First-principles data

Mn2NiPdSb2 (R3m) / PET-OMat-S (machine-learned potential) (remark: without LO-TO splitting) / highest phonon wavenumber at q = 0 (without LO–TO splitting) 221 cm^-1
TiReFeNi (P4mm, #99) / TPSS / net magnetic moment μ 0.35 Bohr magnetons per atom